DFT results

[r2SCAN] amorphous In-Ga-Zn oxide (In:Ga:Zn = 1:4:1), O atom (bonded to 1 Ga and 3 Zn; 3.55 Å from the defect) at an O vacancy holding one H (charge +1; as H on metal; the missing O was bonded to 3 Ga; nearest metals Ga at 1.8 Å, Ga at 2.0 Å, Ga at 2.2 Å, Ga at 3.1 Å and Zn at 3.1 Å) (remark: such values missed their lab check; a learned potential made the glass): electric quadrupole coupling constant C_Q of the O-17 nucleus = 2.70 MHz, electric-field-gradient (EFG) asymmetry η = 0.84
[HSE06] triclinic HfZrO4 in P-1, point defect Si_Hf, ordered alloy, chemical potentials referenced to the elemental phases (remark: a hybrid suits this metal reservoir poorly; not checked against measurements): ΔH_f (E_F = E_VBM + E_g/2) = 4.69 eV, favoured charge state with the Fermi energy at the middle of the band gap = 0.00 e, formation energy in the +4 charge state with the Fermi level at the valence band maximum = 1.08 eV, formation energy in the +2 charge state with the Fermi level at the valence band maximum = 2.26 eV, formation energy in the 0 charge state with the Fermi level at the valence band maximum = 4.69 eV, formation energy in the -1 charge state with the Fermi level at the valence band maximum = 9.46 eV
[HSE06 on r2SCAN+rVV10 geometries] zinc blende AlN with Sc on 50% of the cation sites, stress-free, one quasi-random Al24Sc24N48 cell (remark: not checked against measurements): highest occupied level relative to that of the wurtzite phase, aligned at the anions = -0.45 eV, CBM offset from the wurtzite phase with alignment at the anions = -0.34 eV
[RPBE//r2SCAN+rVV10] clean (111) surface of Cu, reaction F* + H* → HF (ligand's removal by adsorbed hydrogen; following HF → F* + H*), 0.88 nm² supercell (remark: not checked against measurements): energy change of reaction, final state = separated products = -0.17 eV, pre-desorption reaction energy (to adsorbed products) = -0.16 eV, desorption energy of the gaseous product = -0.01 eV
[r2SCAN+rVV10] wurtzite-type AlN with calcium substituted on 8.33% and silicon on 8.33% of the cation sites, (0001) thin film under +3% biaxial strain, one quasirandom Al40Ca4Si4N48 supercell: average AIM (Bader) charge of Al = 2.49 e, average AIM (Bader) charge of Ca = 1.44 e, average AIM (Bader) charge of Si = 3.10 e, average AIM (Bader) charge of N = -2.45 e
[RPBE] Cl segregant at the Ti-terminated Mo(110)/TiN(111) coincidence interface, solute coverage 1 atom per 0.98 nm², 14:13 coincidence cell, 0.8° rotation, TiN strained 0.2% and -2.7% (remark: not checked against measurements; an idealized interface, with no sites tried inside the TiN): E_seg,min (from a bulk Mo substitutional site, negative if bound) = -1.39 eV
[RPBE//rev-vdW-DF2] Cl-precovered Mo(110) (8.0 Cl per nm²) with adsorbed MoCl5, supercell area of 1.12 nm² (remark: the same calculation in rev-vdW-DF2 missed its lab check on clean surfaces; the layer rearranges into a higher form than its reference, and a lower one may exist; an adsorbed state may be short-lived): binding energy to the surface (negative if bound) = 0.36 eV
[PBEsol (partly with r2SCAN force constants) + T-matrix and Boltzmann transport] 3C-SiC in F-43m, point defect Al_Si, q = -1, no scattering by free electrons or holes (remark: the same calculation in r2SCAN missed its lab check on dopants that give free carriers; the defect's scattering is probably a little low): defect concentration n_d that lowers κ_L by 10% at 300 K = 6.4e+19 cm^-3
[HSE06 on r2SCAN geometries] amorphous oxide with a metal composition of In:Ga:Zn = 5:1:6, O atom (bonded to 1 In and 3 Zn at 1.93 to 2.08 Å), pristine structure from quench run 2 (remark: such values missed their lab check; a learned potential made the glass): electric quadrupole coupling constant C_Q of the O-17 nucleus = 2.71 MHz
[r2SCAN on r2SCAN+rVV10 geometries] BPSG oxide with atomic ratios B/Si = 3/14 and P/Si = 2/14 (simulation cell Si28B6P4O75), one CH4 molecule, deepest energy well in a single cell, centered 3.03 Å from the closest atom of the undisturbed matrix, with a closest contact of 2.47 Å between H and O (remark: not checked against measurements; the glass is a bond-switching model): gas insertion energy E_ins (w.r.t. the free gas, negative for binding) = -0.05 eV
[RPBE//r2SCAN+rVV10] AlN(10-10) fully covered by NH2 on the top Al sites and H on the top N sites, one per site, reaction N-AlMe2* + NH3 → N-AlMe(NH2)* + CH4 (co-reactant's ligand exchange; following N-H* + AlMe3 → N-AlMe2* + CH4; the grafted Al is bonded to one N and one NH2 of the surface), 0.93 nm² supercell (remark: r2SCAN+rVV10 missed its lab check on barriers; a higher saddle may lie on the way): energy barrier measured from the adsorbed state = 1.15 eV, ΔE_TS with reactants at infinite separation as reference = 1.17 eV, reverse activation energy from the adsorbed products = 1.99 eV
[r2SCAN] tetragonal P42/nmc ZrO2 with Si substituting 18.8% of the cations, σ = 0, single SQS configuration, Zr26Si6O64 (remark: the same calculation in r2SCAN+rVV10 missed its lab check; the tetragonal cell is distorted, and is tetragonal only on average): mean strain-clamped static permittivity, electronic plus ionic = 24.6, lowest eigenvalue of the clamped static dielectric tensor = 19.9, middle eigenvalue of the static dielectric tensor at fixed strain = 23.6, largest principal low-frequency dielectric constant, clamped (fixed strain) = 30.5
[r2SCAN + T-matrix and Boltzmann transport] hexagonal GaN, point defect B_Ga, defect charge q = 0, orientation-averaged (remark: this method missed its lab check): lattice contribution to the thermal conductivity at 300 K with 1 × 10¹⁷ defects per cm³ = 240 W/(m·K), lattice thermal conductivity at 300 K for a defect concentration of 1 × 10¹⁸ cm⁻³ = 238 W/(m·K), κ_ph (T = 300 K, n_def = 1 × 10¹⁹ cm⁻³) = 221 W/(m·K), phononic thermal conductivity at 300 K with 1 × 10²⁰ defects per cubic centimeter = 154 W/(m·K), lattice thermal conductivity at 300 K for a defect concentration of 1 × 10²¹ cm⁻³ = 66.0 W/(m·K)
[ωB97M-V/SMD//B3LYP-D4] wet-etch step in which HBr in water breaks the Ga-Sb bond of the GaSb cluster model Ga(OH)2(H2O)-SbH2, microsolvated by 3 additional H2O, c(preassociated etchant) = 1 mol/L, direct path without an adduct (remark: this method missed its lab check; the change with temperature is unreliable; a lower path may exist; the metal has fewer neighbors than in many solids, so may react far more easily than its film; the metal may hold too few waters; ωB97M-V's barriers on metals are below measured ones): activation free energy at 80 °C (largest rise from the reactants or any earlier minimum) = 94.0 kJ mol⁻¹, log10(k_Eyring/s⁻¹) per bond at 80 °C with 1 mol/L pre-associated etchant = -1.0
[PBE0-D3(BJ)//ωB97X-D3(BJ)] Cl⁻ formation from gaseous MoF2Cl3 by electron-induced ion-pair dissociation, leaving MoF2Cl2⁺ (remark: not checked against measurements): thermodynamic threshold energy at 0 K = 7.83 eV
[r2SCAN] hexagonal La2O3 in P-3m1, N on O's site, in its lowest form at each charge (remark: its two charges lie on unlike sites or axes; not checked against measurements): trap level E_t − E_v (1−/0) = 1.58 eV, pressure coefficient of the (0/-1) transition level relative to the valence band maximum = -5 meV/GPa, ∂(E_CBM − ε(0/-1))/∂P = 6 meV/GPa
[scalar-relativistic r2SCAN] pair of neutral Cr and Ta atoms in vacuum, lowest state identified, negative values mean the tantalum end is negative: dipole moment at a separation of 1.3 Å = -1.47 D, dipole moment at a separation of 1.4 Å = -1.54 D, dipole moment at a separation of 1.5 Å = -1.52 D, dipole moment at a separation of 1.6 Å = -1.22 D, dipole moment at a separation of 1.8 Å = -1.06 D, dipole moment at a separation of 2 Å = -0.85 D
[r2SCAN + Boltzmann transport with a constant mean free path] β-IrSn4, relaxed using the r2SCAN functional (remark: this method missed its lab check; the bands' parts of the mean Hall coefficient nearly cancel, so unequal scattering could change even its sign): Hall carrier concentration n_H at 295 K (from the magnitude of the mean R_H) = 2.15 ×10²² cm⁻³, μ_Hall/ℓ (T = 295 K, MFP ℓ in nm) = 1.29 cm2/V·s
[harmonic transition-state theory on optB88-vdW//rev-vdW-DF2] scission of NiI* into Ni* and I* on a NiAl(110) surface exposing both Al and Ni (remark: the same calculation in rev-vdW-DF2 missed its lab check on barriers): log₁₀ of the forward rate constant k_f (s⁻¹) at 200 °C = 7.9, log₁₀ of the forward rate constant k_f (s⁻¹) at 300 °C = 8.7, log₁₀ of the forward rate constant k_f (s⁻¹) at 400 °C = 9.2, log10 of the site-normalized backward rate constant in s⁻¹ at unit coverages, 300 °C = 10.6
[HSE06] orthorhombic Mo3CoB3 in Cmcm, structure optimized with r2SCAN, axes chosen so that c > b > a: Sharvin conductance per unit area through the (001) plane = 0.477 ×10¹⁵ S/m², Sharvin conductance per unit area through the (100) plane = 0.466 ×10¹⁵ S/m², Sharvin conductance per unit area through the (010) plane = 0.332 ×10¹⁵ S/m², Sharvin conductance per unit area through the (110) plane = 0.455 ×10¹⁵ S/m², Sharvin conductance per unit area through the (101) plane = 0.468 ×10¹⁵ S/m², Sharvin conductance per unit area through the (011) plane = 0.408 ×10¹⁵ S/m²
[HSE06 + transition-state theory with a kT/h prefactor] a regular Ga-O bond near the interface of amorphous SiO2 on β-Ga2O3(010), 1.5 Å into the β-Ga2O3 from interface 1, total charge 0, reaction: Ga-O + H2 → Ga-H + H-O (remark: one path at one site in one model; not checked against measurements): log10 k_f (k_f in s⁻¹, ZPE-corrected) at 125 °C = -2.9, log10 k_f (k_f in s⁻¹, ZPE-corrected) at 400 °C = 3.8, log10 of the ZPE-corrected reverse rate constant in s⁻¹ at 125 °C = 4.2, log10 of the ZPE-corrected reverse rate constant in s⁻¹ at 400 °C = 8.0
[r2SCAN+rVV10] free-standing ZrO2 slab (parent phase: monoclinic P21/c, orientation: (010), cation layers: 6), O → 2 F substitution, 1 per 27 Å² on each side (remark: not checked against measurements): average bond length in cation layer 1 from the surface (averaged over both surfaces) = 2.099 Å, average bond length in cation layer 2 from the surface (averaged over both surfaces) = 2.140 Å, average bond length in cation layer 3 from the surface (averaged over both surfaces) = 2.144 Å
[r2SCAN+rVV10] hydroxylated m-HfO2(-111) (2.3 terminal OH and 2.3 μ-OH per nm²), band of the O-H stretch of weakly hydrogen-bonded OH bonded to two Hf (one mode per cell) at the reacting site after the step OH* + aniline → NHPh* + H2O, 1.3 nm² surface cell (remark: such values missed their lab check in r2SCAN+rVV10; the product may have lower forms): band position (harmonic approximation) = 3588 cm-1, harmonic wavenumber after deuteration (H → D) = 2612 cm-1
[HSE06 on r2SCAN geometries] amorphous In-Ga-Zn oxide (In:Ga:Zn = 2:1:1), In atom (neighbours O at 2.06, 2.09, 2.15, 2.22 and 2.57 Å; nearest metal Ga at 3.23 Å; 4.42 Å from the defect) at an O vacancy (charge +1; the missing O was bonded to 3 In and 1 Zn; nearest metals In at 2.0 Å, Zn at 2.1 Å, In at 2.3 Å, In at 2.3 Å and In at 3.7 Å) (remark: a learned potential made the glass; it may ionize in a larger cell; this form is never the stable one in HSE06): s-channel spin population in the atom's projector augmented-wave sphere = 0.013 electrons, n_p↑ − n_p↓ within the atomic PAW sphere = 0.006 electrons, d contribution to the atomic spin moment inside the PAW sphere = 0.000 electrons
[LAK on r2SCAN geometries] InGaZnO4 with an amorphous structure, O atom (bonded to 1 In, 1 Ga and 2 Zn; 3.13 Å from the defect) at an O vacancy holding two H (charge +2; as one H on metal and a hydroxyl; the missing O was bonded to 1 In, 1 Ga and 1 Zn; nearest metals Ga at 1.8 Å, In at 2.4 Å, Zn at 2.5 Å, Zn at 3.0 Å and Ga at 3.6 Å) (remark: such values missed their lab check; a learned potential made the glass): electric quadrupole coupling constant C_Q of the O-17 nucleus = 3.56 MHz
[ωB97X-D3(BJ)] gaseous SiMe3(OiPr), name: isopropoxytrimethylsilane: charge on the Si atom from Hirshfeld population analysis (HPA) = 0.43 e, lowest sum of Hirshfeld atomic charges over one CH3 ligand = -0.10 e, q_max (Hirshfeld, single CH3 ligand) = -0.08 e, q_Hirshfeld(OiPr) = -0.15 e
[r2SCAN+rVV10//rev-vdW-DF2] the reaction NH3* + I* → NH2* + HI* on Hf/N-terminated HfN(100) (remark: the same calculation in rev-vdW-DF2 missed its lab check; the program warned about an electronic state; a lower path, on which other bonds change too, may exist; freeing the products takes more than this barrier; a lower minimum lies just before the saddle; probably too high; only an estimate, as no saddle converged; a reactant or product has no intact minimum): reaction barrier referenced to the separately adsorbed reactants = 2.16 eV
[PBEsol (partly with r2SCAN force constants) + T-matrix and Boltzmann transport] bixbyite In2O3, point defect S_O, neutral point defects, number density 1·10²⁰ cm⁻³ (remark: the same calculation in r2SCAN missed its lab check): κ_L (300 K, defect mass perturbation only) = 12.8 W/(m·K), phonon thermal conductivity at 300 K with defect-induced force-constant changes but no mass difference = 11.6 W/(m·K)
[rev-vdW-DF2] reaction AlH(Me-amd)* → Al(Me-amd)* + H* on Rh(111), Me-amd: N,N'-dimethylacetamidinate: breaking Al-H bond distance at the TS = 2.42 Å, absolute value of the transition-state imaginary frequency, frozen slab = 394 cm-1, net charge on the adsorbate at the saddle point (Bader partitioning) = 1.18 e, ΔE_ZPE‡ for the forward reaction = -0.05 eV
[optB88-vdW//rev-vdW-DF2] the reaction CHCC* → CH* + C2* on Co(0001) (remark: the same calculation in rev-vdW-DF2 missed its lab check): reaction barrier measured from the adsorbed reactant = 1.03 eV
[RPBE-D3//r2SCAN+rVV10] RuO4 on amorphous Al2O3 (7.2 F per nm²), adsorbed as the whole molecule, 0.90 per square nanometre (remark: not checked against measurements; one small patch, and a learned potential made the glass; the surface is metastable, as it has a lower form): ΔE_ads (negative means binding) = -0.78 eV
[transition-state theory on optB88-vdW//r2SCAN+rVV10] Ru(0001) (clean surface), HfCl4 adsorbed on a full inhibitor layer of benzaldehyde (bound by benzaldehyde → C7H5O* + ½ H2; 2.5 per nm²), cell footprint 1.57 nm², gas pressure set to 10 Pa (remark: not checked against measurements; the inhibitors move aside, over an unknown barrier; with estimated vibrations): log₁₀ of the equilibrium fractional surface coverage of the undissociated molecule at 250 °C, reactions excluded = -2.3